Calculated properties

isolated slab with 2 metal-atom layers built from bulk ferroelectric Pca21 HfO₂ in the (001) orientation, polar direction c, per 26 Å² cell the positive surface gains 1 F⁻ and the negative has 1 O exchanged for 1 F, face signs follow the as-cut polarization | one-shot HSE06 on r2SCAN+rVV10 orbitals and geometries (remark: not checked against measurements; the film left that phase as it relaxed, and what it became depends on the search) | area-normalized excess energy ΔE/2A (average of both faces, relative to the crystal and free HF and H₂O at 0 K) 0.822 J/m2 | excess energy over the bulk monoclinic (P21/c) polymorph and free HF and H₂O molecules at 0 K 743.7 meV per cation
rutile SnO2 (P42/mnm), C on O's site, charge +4, atom: C with 3 O at 1.43 to 1.45 Å and 1 Sn at 2.35 Å, part of the defect | r2SCAN ΔSCF (remark: such values missed their lab check; metastable, as the same atoms form a lower defect; a lower, rearranged state exists) | C 1s core-level binding energy shift relative to substitutional C on the O site in charge state +2 1.29 eV | initial-state component of the C 1s XPS chemical shift, referenced to carbon substituting for oxygen in the +2 charge state 1.58 eV | final-state relaxation contribution to the C 1s BE shift (reference: C on the O sublattice at charge +2) -0.29 eV